First-principles data

* amorphous InGaZnO4 with 6.9 OH per nm², band of the symmetric N-C stretch of CH3 bonded to N (one mode per cell) at the reacting site before the step O-H* + O-SiMe2(NMe2)* → (O)2SiMe2* + HNMe2 (earlier: SiMe2(NMe2)2 binds at O-H and loses NMe2 as HNMe2), 1.2 nm² cell: r2SCAN+rVV10 (remark: not checked against measurements; one small patch, and a learned potential made the glass) integrated IR absorption intensity per cell, polarised along the surface normal 12 km/mol
* La2O3 glass, reaction La-O + HBr → La-Br + H-O of one molecule with one La-O bond, one typical site: 2.46 Å bond, attacked La with 7 O neighbors, leaving O with 4 La neighbors, angles to the bond 104°, 106° and 135°: PBE0-D3(BJ) on r2SCAN+rVV10 geometries (remark: a learned potential made the glass; the molecule falls apart with no barrier; the attacked bond doesn't fully break) calculated supercell band gap at Γ in the product state 5.74 eV
* ordered Hf0.5Zr0.5O2 (Pc, #7), (La_Zr–W_Hf) defect complex, polar orthorhombic phase, Hf and Zr in alternate (001) planes, charge 0, spin 1/2, about C1 symmetry, nucleus: Zr with 7 O at 2.03 to 2.26 Å, 3.48 Å from the atom with the most spin: HSE06 (remark: hardly checked against measurements for such a metal; the isotropic part is numerically unsure by about 3 MHz; the isotropic part lacks core polarization) ⁹¹Zr Fermi contact term A_iso -8.91 MHz
* (10-10) surface of β-Si3N4 terminated by NH2 (4.5 nm⁻²) and NH (4.5 nm⁻²), etch step (*N)2Si(OH)2 + H2O(g) + H2O(g) → (*N)Si(OH)3 + *NH + H2O(g) (H2O breaking the Si-N back bond, with a second H2O as the proton's relay; once the site has reacted with 1 H2O), computational cell spanning 1.32 nm² in the surface plane: rev-vdW-DF2//r2SCAN+rVV10 (remark: not checked against measurements) co-adsorption energy of the two reactant molecules (negative if bound) -1.36 eV, reaction energy from separated reactants to separated products -0.12 eV, energy of the separated products relative to the separated reactants for the best site found -0.40 eV, E(adsorbed products) − E(separated reactants) -0.59 eV
* elementary step CH3OH* → CH3* + OH* over Si/Ti-terminated C54-TiSi2(131) with lattice axes ordered a < b < c: rev-vdW-DF2 C-O bond length in the transition state (breaking bond) 2.15 Å, absolute value of the transition-state imaginary frequency, frozen slab 392 cm⁻¹, transition-state net Bader charge of the adsorbate -0.36 e, ZPE(TS) − ZPE(reactant state) -0.19 eV
* wurtzite GaN (P63mc), As on N's site next to Ca on Ga's site, charge 0, spin 1/2, about C3v symmetry, nucleus: Ga with 4 N at 1.94 to 1.95 Å, 4.52 Å from the atom with the most spin, mean of 6 alike: DD-PBE0 on HSE06 geometries ⁶⁹Ga quadrupole coupling constant 3.34 MHz, net spin within the atom's Voronoi cell 0.002 electrons
* CH3CH2NH2(ads) → CH2CH2NH2(ads) + H(ads) on CoSi2(110) with mixed Co/Si termination: optB88-vdW//rev-vdW-DF2 (remark: not checked against measurements) Δ_rE for separately adsorbed species 0.03 eV
* cubic CaF2, (Na_Ca–H_i) defect complex, lowest-energy configuration for each charge state: HSE06 (remark: not checked against measurements) change in defect formation energy at -1.5% volumetric strain under hydrostatic deformation, charge state 0 37 meV, change in defect formation energy at +1.5% volumetric strain under hydrostatic deformation, charge state 0 -41 meV, formation energy shift for q = 0 under -2% in-plane biaxial strain on (001), energetically preferred orientation 25 meV, formation energy shift for q = 0 under +2% in-plane biaxial strain on (001), energetically preferred orientation -164 meV, change in defect formation energy at -1% strain under uniaxial stress along [110] for charge state 0, most favorable orientation -8 meV, change in defect formation energy at +1% strain under uniaxial stress along [110] for charge state 0, most favorable orientation -46 meV
* diamond cubic Si (Fd-3m), Pt on Si's site next to Sn on Si's site, in its lowest form at each charge: r²SCAN trace of the relaxation volume tensor for q = -1, E_F at the VBM 10.1 Å^3, Ω_rel for q = -1 with E_F at the conduction-band minimum 12.9 Å^3, minimum dE_f/dε over defect orientations for biaxial tensile strain in the (001) plane, q = -1, E_F at the VBM -132 meV/%, maximum dE_f/dε over defect orientations for biaxial tensile strain in the (001) plane, q = -1, E_F at the VBM -50 meV/%, dE_f/dε for uniaxial stress ∥ [110] (ε > 0 in tension, q = -1, E_F = E_VBM, min. over orientations) -132 meV/%, max. dE_f/dε over orientations (uniaxial stress ∥ [110], tensile ε > 0, q = -1, E_F = E_VBM) 9 meV/%
* clean Rh(111) surface, S atom (bonded to H and C, and to 2 Rh of the surface) of intact adsorbed MeSH, adsorbate coverage of 1.01 per nm²: r2SCAN+rVV10 (remark: at best metastable, as a reacted form is lower) d(S–H) 1.36 Å, d(S–C) 1.82 Å, S–Rh bond length to the surface 2.24 Å, height z (z = 0 at the top heavy atom of the adsorbate-free surface) 1.9 Å
* clean (10-10) face of InN, reaction Zn(C2H5)2(g) → ZnC2H5* + C2H5* (dissociative adsorption; ZnC2H5 goes to the N atom and C2H5 to the In atom) at two bonded surface atoms (bare In and bare N), cell cross-section 1.61 nm² parallel to the surface: r2SCAN+rVV10 Zn-N bond length of the newly formed bond in the product 1.84 Å, C-In bond length of the newly formed bond in the product 2.19 Å
* polar orthorhombic (Pca21) ZrO2 with Ba on 3.12% of the cation sites and Mo on 3.12% of the cation sites, stress-free, one quasi-random Zr30BaMoO64 cell, uniform polarization reversal through the tetragonal structure: r2SCAN+rVV10 mean distance moved by the anions relative to the cations 0.565 Å, effective charge of an anion over its travel -1.96 e